Calculated properties

Crystal & Symmetry & Method & Result \\
\hline
Ga4SeS3 & Cm & MACE-MPA-0+D3(BJ) (machine-learned potential) & lowest zone-center optical phonon frequency (negative if imaginary) 64.87 cm-1 \\
trigonal Li2HfCl6 & P-31m, #162 & MGGAC & computed direct band gap 5.061 eV \\
rhombohedral Ca2PI & R-3m, #166 & PET-OMAD-S (machine-learned potential) & G_Hill 21.21 GPa; aggregate Young's modulus Y (VRH) 52.61 GPa; C11 70.60 GPa; C12 19.38 GPa; C13 19.14 GPa; C33 50.73 GPa \\
V6IrAu & Pm-3 & r2SCAN+rVV10 & D(E) averaged from about 0.2 eV below to about 0.2 eV above EF 1.084 states/eV per atom \\